YInS3 in Pnma, (111) surface by r2SCAN (remark: perhaps lowered by a distortion) -> surface energy 0.65 J/m2
sylvite (KCl) by r2SCAN -> calculated band gap 5.83 eV; vs measured: band gap = 8.5 eV (NaCl type)